* oxygen vacancy in TaN(001)/a-SiO2/TaN(001) stack with oxygen content raised by 4.0 atoms per nm², distance to the outermost electrode plane 2.2 Å, interface 1, neighbours: 1 Si, 1 Ta, sheet density 8.0×10¹³ cm⁻²: DFT (PBEsol) (remark: one site in one model; in the electrode's N vacancy, the O ends in a void beside the site; not checked against measurements) scavenging energy to move this site's O into the electrode (negative if favourable) (between the electrode's inner atoms) 5.30 eV, scavenging energy to move this site's O into the electrode (negative if favourable) (in a vacancy of N that the electrode already has) 4.74 eV